Simulation summary

HSE06 gives Al5P2As2Sb in R3m (pressurized to 6 GPa) a computed minimum direct energy gap of 1.701 eV.